Simulation summary

Q: What does ωB97M-V//ωB97X-D3(BJ) give for Sn(OAc)(g) dissociating to Sn(g) and OAc(g) (remark: not checked against measurements; an atom's spin-orbit lowering may be too small)?
A: The bond dissociation energy at 0 K is 4.10 eV.

Q: What does harmonic transition-state theory on optB88-vdW//rev-vdW-DF2 give for the reaction CH3NH2* → CH3NH* + H* on Si-terminated TiSi(210) (axes b < c < a) (remark: the same calculation in rev-vdW-DF2 missed its lab check on barriers)?
A: The log10 k_f(200 °C) in s⁻¹ is 2.0, the log10 k_f(300 °C) in s⁻¹ is 3.9, the log10 k_f(400 °C) in s⁻¹ is 5.3, the log10 of the site-normalized backward rate constant in s⁻¹ at unit coverages, 300 °C is 5.7 and the log10 of the reactive sticking probability at 300 °C is -1.0.

Task: estimate the hybrid DFT (HSE06) result for a regular Si-Si bond near the interface of SiO2 on Si(001) (0.2 Å into the amorphous SiO2 from interface 2, total charge 0, reaction: Si-Si + H2 → Si-H + H-Si) (remark: one path at one site in one model; a route with other bond changes is lower; not checked against measurements).
Answer: ΔE‡ (forward) 2.46 eV and reverse barrier 2.18 eV

Task: estimate the r²SCAN+rVV10 result for the etch step *AlF + HCl(g) → *AlF-Cl + H (on 1 O) (HCl splitting its H-Cl bond) on a-Al2O3 with 7.2 F atoms/nm² (at a site with one Al that starts bonded to F at 1.78, O at 1.80, O at 1.88, O at 1.88 and O at 1.88 Å, 1.11 nm² cell) (remark: a surface atom is also pulled from its site; one patch of a glass that a learned potential made; one site of one small amorphous model; the surface is metastable, as it has a lower form).
Answer: vibrational zero-point correction to the product energy with respect to the infinitely separated reactants 0.13 eV

Task: estimate the RPBE//rev-vdW-DF2 result for the reaction Rh(acac)* → Rh(CH3C(O)CHC(CH2)O)* + H* on Rh(111) (acac: acetylacetonate) (remark: this method puts whole depositions too far uphill).
Answer: ΔE of reaction with adsorbates at infinite separation -0.15 eV

Q: What does PBEsol ΔSCF on r²SCAN+rVV10 geometries give for a Hf atom (bonded to 4 I, and to O of the surface) of intact adsorbed HfI4 on α-quartz SiO2(0001) with a geminal silanol density of 9.7 nm⁻² (coverage 0.70 × 10¹⁴ cm⁻²) (remark: its lab check passed, but had no case like this; its calibration, in a metal, may not carry over; less sure for a transition metal in a compound)?
A: The BE(Hf 4f7/2) relative to E_vac of the surface prior to adsorption (single-line experimental calibration) is 22.23 eV.

Q: What does LAK on r²SCAN geometries give for a Ga atom (bonded to 4 O; 3.73 Å from the defect) at interstitial H (charge -1; as H on metal; nearest metals Zn at 1.6 Å, Ga at 2.2 Å, Ga at 2.4 Å, Ga at 2.9 Å and Ga at 3.0 Å) in amorphous Ga-Zn oxide (Ga:Zn = 1:1) (remark: such values missed their lab check; a learned potential made the glass; usually not the lowest form at this charge; the sign means little, as η is near 1)?
A: The ⁷¹Ga quadrupolar coupling constant C_Q is 13.9 MHz.

Q: What does r²SCAN+rVV10 give for polar orthorhombic (Pca21) Hf0.5Zr0.5O2 with Sn on 6.25% of the cation sites ((111) film at 0% biaxial strain, one quasi-random Hf15Zr15Sn2O64 cell)?
A: The effective coordination number of tin is 6.5, the mean bond distance of Sn to its bonded neighbours is 2.115 Å, the effective coordination number of hafnium is 6.8, the mean bond distance of Hf to its bonded neighbours is 2.132 Å, the effective coordination number of zirconium is 6.8 and the mean bond distance of Zr to its bonded neighbours is 2.145 Å.

Q: What does DFT-PBEsol give for the band of the symmetric C-H stretch of CH2 bonded to C and S (one mode per cell) at the reacting site after the step EtSH → SEt* + H* (EtSH dissociates at a bond to H) on clean Cu(111) surface (0.9 nm² supercell) (remark: such values missed their lab check in r2SCAN+rVV10; the product may have lower forms)?
A: The harmonic frequency is 2884 cm-1.

Q: What does r²SCAN + Boltzmann transport with electron-phonon scattering give for Ag3O (P-31m, trigonal) (remark: this method missed its lab check on Hall coefficients for a constant mean free path; it has a gap, or nearly one, in some functional, so may be no metal)?
A: The normal Hall coefficient at 295 K (low field along a, negative for n-type conduction) is -43.4 ×10⁻¹⁰ m³/C, the ordinary part of the weak-field Hall coefficient at 295 K for H//c (R_H < 0 if electron-like) is -1.99 ×10⁻¹⁰ m³/C, the directionally averaged low-field Hall coefficient R_0 at T = 295 K is -29.6 ×10⁻¹⁰ m³/C and the phonon-limited Hall mobility at 295 K from direction-averaged transport coefficients is 52 cm²/(V s).

Task: estimate the DFT-PBEsol result for tetragonal (P42/nmc) ZrO2 with Ga on 3.12% of the cation sites, Sc on 3.12% of the cation sites and compensating vacancies on 1.56% of the O sites (stress-free, one quasi-random Zr30GaScO63 cell) (remark: not checked against measurements).
Answer: shortest lattice parameter of the pseudocubic cell 5.064 Å, pseudocubic lattice parameter b_pc, with a_pc ≤ b_pc ≤ c_pc 5.064 Å and long-axis lattice parameter of the pseudocubic cell 5.154 Å

Task: estimate the DD-r²SCAN result for an interstitial Cu atom (Cu_i) in elemental silicon (lowest-energy configuration for each charge state).
Answer: relaxation volume in charge state +1 with the Fermi level at the valence band maximum 5.6 Å^3, relaxation volume in charge state +1 with the Fermi level at the conduction band minimum 2.8 Å^3, dE_f/dε_∥ ((001) biaxial strain, tension positive, charge state +1, E_F = E_VBM) -44 meV/% and strain derivative of the defect formation energy under uniaxial tension along [110], charge state +1, Fermi level at the VBM -20 meV/%

Task: estimate the PBEsol + harmonic transition-state theory on rescaled r²SCAN geometries and vibrations result for migration of the Cl interstitial in rhodium aluminide (Pm-3m, cubic) (remark: not checked against measurements; the small cell strains the interstitial, raising its energy; the small cell strains the saddle, raising its energy; most of the impurity would be trapped at vacancies, so a measured diffusivity would be lower).
Answer: log10 of the diffusion coefficient in m²/s at 100 °C -11.9, log10 of the diffusion coefficient in m²/s at 400 °C -9.7, log10 of the diffusion coefficient in m²/s at 800 °C -8.7, activation energy for diffusion from the Arrhenius slope at 400 °C 0.37 eV and log10 of the diffusion pre-exponential factor D_0 (m²/s) at 400 °C -6.9

Task: estimate the r²SCAN+rVV10//rev-vdW-DF2 result for c-[CCH(O)CHCH2CHCH]* + O* → c-[CCH(O)CHCHCHCH]* + OH* on Ir(211) (remark: not checked against measurements).
Answer: ΔE of reaction with adsorbates at infinite separation -0.06 eV

Task: estimate the DFT (r2SCAN) result for an O atom (bonded to 2 In and 1 Zn; 2.47 Å from the defect) at an O vacancy holding two H (charge +2; as one H on metal and a hydroxyl; the missing O was bonded to 3 In; nearest metals In at 2.0 Å, In at 2.3 Å, In at 2.6 Å, In at 2.9 Å and In at 3.3 Å) in a-In–Ga–Zn–O with cation ratio In:Ga:Zn = 5:1:6 (remark: such values missed their lab check; a learned potential made the glass).
Answer: C_Q(¹⁷O) -5.03 MHz and EFG asymmetry parameter η 0.85

Task: estimate the RPBE-D3//r²SCAN+rVV10 result for SiMe2(NMe2)2 adsorbed on hydroxylated anatase TiO2(001), with 4.7 terminal OH per nm² (molecularly adsorbed at 0.78 per nm²) (remark: not checked against measurements; the real surface's reconstruction is left out; at best metastable, as a reacted form is lower in r2SCAN+rVV10).
Answer: E_slab+ads − E_slab − E_ads,free -0.98 eV

Q: What does transition-state theory on optB88-vdW//r²SCAN+rVV10 give for butanal adsorbed on a-Si3N4 surface bearing 4.3 NH2 groups and 4.3 NH groups per nm² (1.16 nm² surface unit cell) (remark: not checked against measurements; one patch of a glass that a learned potential made; the slab has a lower form)?
A: The Arrhenius E_a for molecular desorption at 250 °C is 0.68 eV, the log10(k_des/s⁻¹) for molecular desorption at 150 °C is 8.8, the log10(k_des/s⁻¹) for molecular desorption at 250 °C is 10.4, the log10(k_des/s⁻¹) for molecular desorption at 350 °C is 11.4 and the log10(k_des/s⁻¹) for molecular desorption at 450 °C is 12.2.

Task: estimate the r²SCAN-D4//ωB97X-D3(BJ) result for the gas-phase dissociative ionization e⁻ + HNEtMe → C2H5⁺ + NHMe + 2 e⁻ (parent molecule: ethylmethylamine).
Answer: thermodynamic threshold energy at 0 K 11.34 eV

Q: What does hybrid DFT (HSE06) give for a C–vacancy defect pair (CN–VO) in sinoite (disilicon dinitride oxide) (charge 0, spin 1/2, about C1 symmetry, nucleus: C with 3 Si at 1.81 to 1.84 Å, part of the defect and with the most spin)?
A: The isotropic HFCC for ¹³C is 57.1 MHz, the axial component b of the carbon-13 hyperfine tensor (A∥ = a + 2b) is 65.6 MHz, the atomic spin population (Voronoi partitioning) is 0.782 electrons, the net s-electron spin within the atom's projector augmented-wave sphere is 0.021 electrons and the spin-up minus spin-down p occupation in the atom's PAW sphere is 0.366 electrons.

Task: estimate the r²SCAN+rVV10//rev-vdW-DF2 result for the reaction of adsorbed H2O with adsorbed O to form 2 adsorbed OH on silicon-terminated Mo3Si(110) (remark: not checked against measurements).
Answer: ΔE of reaction with adsorbates at infinite separation -0.36 eV

Q: What does CCSD(T)//ωB97X-D3(BJ) give for the gas-phase ion-pair formation e⁻ + Sb(SiH3)3 → Sb(SiH3)2⁻ + SiH3⁺ + e⁻ (remark: not checked against measurements)?
A: The thermodynamic threshold energy at 0 K is 8.50 eV.

Task: estimate the optB88-vdW//rev-vdW-DF2 result for Si-terminated HfSi(210) (lattice constants b < c < a) with adsorbed SiI2OCH3 (remark: the same calculation in rev-vdW-DF2 missed its lab check).
Answer: ΔE_form against gas-phase CH4, H2O, SiH4, HI and H2 -3.71 eV

Task: estimate the DFT (r2SCAN) result for migration of the Ga_Ta–v_Ta pair in θ-tantalum(III) nitride (P-6m2, hexagonal) (path: the lowest for long-range travel within one plane) (remark: a rival form or path lies close; not checked against measurements).
Answer: lowest eigenvalue of the saddle-point elastic dipole tensor relative to the orientation-averaged ground state (positive for lattice expansion) 3.9 eV, intermediate principal value of the saddle-point elastic dipole tensor relative to the orientation-averaged ground state (positive = expansive) 10.6 eV and highest principal value of the activation elastic dipole tensor (saddle point minus orientation-averaged ground state, positive for expansion) 13.5 eV

Q: What does LAK ΔSCF on r²SCAN geometries give for a Zn atom (neighbours O at 1.96, 1.97, 2.02 and 2.09 Å; nearest metal Ga at 3.11 Å) in reduced-density amorphous InGaZnO4 (ρ = 5.53 g cm⁻³) (non-defective cell, melt-quench realization 7) (remark: not checked against measurements; a learned potential made the glass)?
A: The Zn 2p core-level binding energy shift relative to the Zn average in the defect-free film is 0.09 eV.